Computed values

At the PBEsol on r²SCAN+rVV10 geometries level, a free-standing (-111) slab of monoclinic (P21/c) ZrO2 with 6 cation layers (with 2 H2O taken up on each face, doped with 1 Al for Zr and 1 interstitial H per 44 Å² cell, dopants in the middle layers) (remark: not checked against measurements; sensitive to the arrangement of H) shows a magnitude of the change on doping in the vacuum-level step of 0.23 eV.

According to r²SCAN+rVV10//rev-vdW-DF2, Cl elimination from adsorbed SiHCl3 to adsorbed SiHCl2 on Si-terminated TaSi2(10-12) already carrying 7.9 Cl/nm² (surface cell area 1.53 nm²) (remark: the same calculation in rev-vdW-DF2 missed its lab check on clean surfaces' barriers; the surface itself rearranges; the layer rearranges into a lower form than its reference; the layer has a lower arrangement that the search missed; counts from the reactant's rearranged layer; the top may be too high, as its layer is in a higher form than the reactant's; may include a further rebuilding of the surface) has an activation barrier from the adsorbed reactant of 2.25 eV.

At the r²SCAN on r²SCAN+rVV10 geometries level, an O atom (bonded to C, and to Hf of the surface) of intact adsorbed CO2 on monoclinic HfO2(001) after fluorination, with 7.6 F atoms/nm² in bridge sites (at a coverage of 0.95/nm²) (remark: one of several forms of this termination; the surface is metastable, as it has a lower form) shows a Bader charge of O (ground state) of -1.17 e, a Bader charge of O (with the core hole, counting its charge) of -0.65 e and an adsorbate's gain of Bader electrons with the core hole (which overstates the charge transfer) of 0.13.

According to r²SCAN+rVV10, antipolar orthorhombic (Pbca) Hf0.5Zr0.5O2 with La on 6.25% of the cation sites, compensating vacancies on 1.56% of the O sites and uncompensated vacancies on 1.56% of the O sites (stress-free, one quasi-random Hf15Zr15La2O62 cell) has a mean Bader charge of La of 2.04 e, a mean Bader charge of Hf of 2.67 e, a mean Bader charge of Zr of 2.67 e and a mean Bader charge of O of -1.36 e.

According to optB88-vdW//rev-vdW-DF2, the reaction SiH3Cl* → SiH2Cl* + H* on Ru/Si-terminated CsCl-type RuSi(110) precovered with 7.2 Cl per nm² (0.97 nm² cell) (remark: the same calculation in rev-vdW-DF2 missed its lab check on clean surfaces' barriers; the layer rearranges into a higher form than its reference, and a lower one may exist; the surface itself rearranges) has an activation barrier from the adsorbed reactant of 0.27 eV.

At the rev-vdW-DF2 level, MoO2I2 on Mo(110) with 10.7 preadsorbed NH per nm² (surface cell area 1.12 nm²) (remark: the layer rearranges into a higher form than its reference, and a lower one may exist) shows a net Bader charge on the adsorbate of -1.30 e, a work function change on adsorption of 1.66 eV and a highest harmonic wavenumber of the adsorbate of 910 cm-1.

According to DD-r²SCAN, V_{B} in zinc-blende boron nitride (total magnetic moment 2 μB for q = -1 and 1 μB for q = -2) (remark: such values missed their lab check) has a relaxation energy (charge -1, from the geometry of charge -2) of 0.53 eV, a Huang Rhys factor (charge -1, from the geometry of charge -2) of 5.0, an effective phonon energy (charge -1, along the -1/-2 configuration coordinate) of 94 meV, a relaxation energy (charge -2, from the geometry of charge -1) of 0.56 eV, a Huang Rhys factor (charge -2, from the geometry of charge -1) of 4.7 and an effective phonon energy (charge -2, along the -1/-2 configuration coordinate) of 109 meV.

According to GGA-PBEsol, a lone Ga ad-atom on Zn(0001) (remark: the same calculation in r2SCAN+rVV10 missed its lab check on barriers) has a hopping diffusion barrier in the easiest direction of 0.016 eV.

At the r²SCAN+rVV10//rev-vdW-DF2 level, the reaction 11/3 AlH3(N(CH3)3)(g) + 1/2 [NiCl2]2(g) → NiAl3(s) + 2/3 AlCl3(g) + 11/3 N(CH3)3(g) + 11/2 H2(g) (remark: this method missed its lab check, putting depositions too far uphill) shows an electronic reaction energy of -4.10 eV, a reaction free energy with each gas at 1 bar (200 °C) of -7.33 eV, a reaction free energy with each gas at 1 bar (300 °C) of -7.96 eV and a reaction free energy with each gas at 1 bar (400 °C) of -8.59 eV.

According to GGA-PBEsol, Hf0.5Zr0.5O2 in the tetragonal P42/nmc structure with Y replacing 3.12% of the cations and F replacing 1.56% of the anions (fully relaxed, single Zr16Hf15YO63F SQS) (remark: not checked against measurements) has a mean optical permittivity of 5.32.

At the r²SCAN+rVV10 level, a freestanding Hf0.5Zr0.5O2 membrane with (001) faces and 6 cation layers, derived from the polar oIII polymorph (Pca2_1) (polar c axis, alternate Hf and Zr layers, 1 × 2 in-plane cell, OH⁻/H⁺ passivation (2 of each, OH⁻ on the positive face, H⁺ on the negative face), 2 Dy-for-Hf substitution and 1 O vacancy per 53 Å² cell, dopants in the outermost cation plane at the negative face) (remark: this method missed its lab check; includes a lasting rearrangement of the host; includes the doped film's leaving its phase with the dopants in the middle; includes a move of the O vacancy to the surface with the dopants in the middle) shows a segregation energy from the film's middle (negative if favorable) of -0.185 eV per Dy.

According to optB88-vdW on rev-vdW-DF2 geometries, an ordered monolayer of the phosphonic acid C6H7O3P (R-PO(OH)2 → RPO3H* + ½ H2, R = phenyl) on bare θ-TaN(0001), ending in Ta (remark: this kind of calculation missed its lab check; at one density or more, a packing with broken molecules is lower, so the layer may not last; at one density or more, not every molecule is bonded to the surface; at one density or more, a ring has leant over, and binds through its carbons; at one density or more, a proton has passed between the heads, so the equation gives their average form; at one density or more, a packing that reacted further is lower, so the layer may not last) has a packing density with the lowest energy per molecule (out of 3.36, 3.84 and 4.48) of 3.84 molecules/nm².

According to RPBE//r²SCAN+rVV10, the reaction H* + H* → H2(g) (recombinative desorption) at two bonded surface atoms (In-H and P-H) on otherwise bare InP(111)A-(2 × 2) surface (1.80 nm² surface cell) (remark: r2SCAN+rVV10 missed its lab check on barriers; a higher saddle may lie on the way) has an activation barrier of 1.55 eV and a reverse barrier (from the adsorbed products) of 1.64 eV.

According to r²SCAN+rVV10//rev-vdW-DF2, the reaction AlH3(N(CH3)3)* → AlH3* + N(CH3)3* on Al/Co-terminated CoAl(110) precovered with 3.3 PF3 per nm² (surface cell area 0.91 nm²) (remark: the same calculation in rev-vdW-DF2 missed its lab check on clean surfaces' barriers; no saddle, and the path may rise further; the slab's lower magnetic state isn't used) has an energy of the proposed path's top above the adsorbed reactant of 1.20 eV and an energy of the proposed path's top relative to the gas-phase reactant of -2.72 eV.

At the RPBE on rescaled r²SCAN geometries level, Br bound to the N vacancy in cubic zirconium mononitride (Fm-3m) (Br adjacent to 6 Zr and 12 N) (remark: not checked against measurements; the small cell strains the interstitial, raising its energy) shows a binding energy of interstitial Br to the vacancy (positive if they attract, without zero-point energy) of 5.53 eV and a binding energy of interstitial Br to the vacancy (positive if they attract, with zero-point energy from r2SCAN) of 5.53 eV.

According to r²SCAN+rVV10//rev-vdW-DF2, the reaction Ir(C2H4)2(acac)* + O* → Ir(C2H4)2* + CH3C(O)2CHC(CH3)O* on Ir(111) precovered with 7.4 O per nm² (1.61 nm² cell, acac: acetylacetonate) (remark: the same calculation in rev-vdW-DF2 missed its lab check on clean surfaces' barriers; only an estimate, as no saddle converged) has an activation barrier from the separately adsorbed reactants of 2.22 eV.

According to r²SCAN+rVV10, the band of the symmetric N-C stretch of CH3 bonded to N (one mode per cell) at the reacting site before the step O-H* + O-SiMe2(NMe2)* → (O)2SiMe2* + HNMe2 (earlier: SiMe2(NMe2)2 binds at O-H and loses NMe2 as HNMe2) on amorphous SiO2 with a surface OH density of 4.1 nm⁻² (cell area 1.5 nm²) (remark: not checked against measurements; one small patch, and a learned potential made the glass) has an infrared intensity (per cell, field normal to the surface) of 0.0 km/mol.

According to r²SCAN on r²SCAN+rVV10 geometries, one triplet O2 molecule in amorphous SiO_x network with stoichiometry x = 1.5 (represented by Si44O66) (at one cell's bottleneck, in a ring of 6 Si and 6 O atoms, centred 1.99 Å from the nearest atom of the undisturbed glass, closest contact O to O 2.37 Å) (remark: not checked against measurements; the glass is a bond-switching model; the search can miss sites where the gas takes an electron or reacts) has a barrier to permeation (highest point of the easiest path through the glass, relative to the free gas) of 1.33 eV and a barrier to diffusion (highest point of the easiest path through the glass, relative to the lowest site) of 1.41 eV.

At the r²SCAN ΔSCF on r²SCAN+rVV10 geometries level, an O atom (in a molecule with no bond to the surface; bonded to H and O; accepting an H bond from O) of intact adsorbed H2O2 on hydroxylated α-Al2O3(0001), with 15.3 bridging OH per nm² (coverage 0.73 per nm²) shows an initial-state part of the O 1s shift (relative to the substrate's own line) of 3.65 eV.

At the DD-PBE0 on HSE06 geometries level, Ir_{Ti} in rutile titania (charge +2, spin 3/2, about D2h symmetry, nucleus: Ir with 6 O at 1.89 to 1.94 Å, part of the defect and with the most spin) shows a net spin on the atom (in its Voronoi cell) of 1.509 electrons.

According to rev-vdW-DF2, TiI* on Al3Ti(110) (Al-terminated) with 10.7 C per nm² pre-adsorbed (surface cell area 1.4 nm²) (remark: the surface itself rearranges; the layer has a lower arrangement that the search missed; may include a further rebuilding of the surface) has a work function change on adsorption of -0.05 eV and a highest harmonic wavenumber of the adsorbate of 308 cm-1.

At the r²SCAN+rVV10 level, the band of the O-H stretch of hydrogen-bonded OH bonded to Si (7 modes per cell) at the reacting site before the step O-H* + Hf(NMe2)4 → O-Hf(NMe2)3* + HNMe2 on 4H-SiC(0001) with 1 ML of OH atop the surface Si atoms (cell area 1.0 nm²) (remark: an idealized termination) shows a mean length of the stretching bonds of 0.971 Å, a Cartesian force constant between the bond's two atoms (along the bond) of 45.4 eV/Å² and a hydrogen-bond length from H to O of 2.14 Å.

At the LAK on r²SCAN geometries level, an In atom (bonded to 6 O; 3.70 Å from the defect) at an O vacancy (charge 0; the missing O was bonded to 1 In, 1 Ga and 2 Zn; nearest metals Ga at 1.4 Å, Zn at 1.6 Å, Zn at 1.7 Å, In at 2.7 Å and Zn at 3.3 Å) in amorphous In-Ga-Zn oxide (In:Ga:Zn = 5:1:6) (remark: such values missed their lab check, which had only other elements; a learned potential made the glass) shows a quadrupole coupling C_Q of ¹¹⁵In of 247 MHz.

According to r2SCAN meta-GGA, a Zn atom (bonded to 4 O; 2.94 Å from the defect) at interstitial H (charge -1; as a hydroxyl; nearest metals In at 2.6 Å, Zn at 2.7 Å, In at 2.7 Å, Zn at 2.9 Å and Zn at 2.9 Å) in a-InZnO (In:Zn = 1:3) (remark: not checked against measurements; a learned potential made the glass; it may ionize in a larger cell; metals trap two of the electrons, and in HSE06 such forms are almost never as stable as charge +1; includes a lasting rearrangement of the glass; without the cell's charged background, about 0.2 eV higher per unit of positive charge; with the core hole its sign may differ) has an initial-state Zn 1s binding-energy shift (relative to its element's mean in the defect-free film) of -0.22 eV and an initial-state Zn 1s binding-energy shift (relative to the same atom without the defect) of -0.07 eV.

According to HSE06 on r²SCAN geometries, a Ga atom (bonded to 4 O; 3.03 Å from the defect) at an O vacancy holding two H (charge +2; as one H on metal and a hydroxyl; the missing O was bonded to 2 Ga and 1 Zn; nearest metals Zn at 1.7 Å, Ga at 1.8 Å, Ga at 3.0 Å, Ga at 3.1 Å and Ga at 3.6 Å) in amorphous Ga-Zn oxide (Ga:Zn = 1:1) (remark: such values missed their lab check; a learned potential made the glass; includes a lasting rearrangement of the glass) has a quadrupole coupling C_Q of ⁷¹Ga of -18.5 MHz.

According to RPBE//rev-vdW-DF2, the elementary step Al(CH3)2(ads) + CuI(ads) → Al(CH3)2I(ads) + Cu(ads) on θ-CuAl2(101) (Al/Cu termination) (remark: this method puts whole depositions too far uphill; an adsorbate has partly split) has a reaction energy (each species adsorbed separately) of 0.11 eV.

At the r2SCAN meta-GGA level, a Zn atom (bonded to 4 O; 3.07 Å from the defect) at interstitial H (charge -1; as H on metal; nearest metals Zn at 1.7 Å, In at 2.2 Å, In at 2.4 Å, Zn at 3.1 Å and In at 3.1 Å) in a-InZnO (In:Zn = 5:1) (remark: such values missed their lab check; a learned potential made the glass; usually not the lowest form at this charge; includes a lasting rearrangement of the glass) shows a quadrupole coupling C_Q of ⁶⁷Zn of 27.7 MHz and a field-gradient asymmetry η of 0.51.

At the ωB97M-V/SMD//B3LYP-D4 level, cleavage of the Si-O bond of Si(CH3)2-O by HF in aqueous solution, ring Si(CH3)2O(SiH2O) (cluster model of a low-k organosilicate) (3 additional explicit water molecules, 1 M etchant, associative mechanism) (remark: this method missed its lab check; a structure keeps a stray imaginary mode) shows a Gibbs energy barrier at 25 °C (largest rise from the reactants or any minimum reached first) of 36.2 kJ/mol, a log10 of the Eyring rate per bond in s⁻¹ (25 °C, 1 mol/L of etchant) of 6.4 and a log10 of the second-order Eyring rate constant per bond in L mol⁻¹ s⁻¹ (25 °C, dilute limit) of 6.4.

According to DFT-LDA, polar orthorhombic (Pca21) HfO2 with Ho on 6.25% of the cation sites and compensating vacancies on 1.56% of the O sites (stress-free, one quasi-random Hf30Ho2O63 cell, uniform polarization reversal with the polar and spacer layers swapping roles) (remark: not checked against measurements) has an energy of the reversed state relative to the start, with the dopants left in place of 17.5 meV per formula unit and a spontaneous polarization (half the charge switched along c) of 51.6 μC/cm².

According to HSE06 on r²SCAN+rVV10 geometries, calcium-substituted zincblende AlN with a cation-site dopant fraction of 6.25% balanced by vacancies at 2.08% of the nitrogen positions (fully relaxed, single Al45Ca3N47 SQS) (remark: not checked against measurements) has a highest filled level relative to the wurtzite phase's (aligned at the anions) of 0.23 eV and a lowest empty level relative to the wurtzite phase's (aligned at the anions) of -0.86 eV.

According to r2SCAN meta-GGA, a recoiling P atom in GaP (F-43m) (bonded to 4 Ga, 144-atom cell at 0 K, kicked along [0.17 -1 0.01], 48° from pointing at a bonded neighbour, on a line that passes 1.6 Å from the Ga atom 4.2 Å ahead, one trajectory after a recoil of 17.2 eV) (remark: not checked against measurements) has a potential energy over the perfect crystal's (at the trajectory's highest frame) of 13.01 eV.

According to r²SCAN+rVV10, a short-circuited metal-insulator-metal stack (metal: Rh(111), insulator: wurtzite Ga0.67Sc0.33N(0001)) (8 cation layers, ordered alloy with the minority cation in zigzag chains, fcc Rh electrodes strained to the film's in-plane lattice, abrupt interfaces, single domain, at the interface P points away from) (remark: not checked against measurements) has an areal density of contacts from the film's N to the electrode's Rh of 14.1 per nm², a shortest length of contacts from the film's N to the electrode's Rh of 2.05 Å, a mean length of contacts from the film's N to the electrode's Rh of 2.18 Å, an areal density of contacts from the film's Sc to the electrode's Rh of 15.3 per nm², a shortest length of contacts from the film's Sc to the electrode's Rh of 2.68 Å and a mean length of contacts from the film's Sc to the electrode's Rh of 3.25 Å.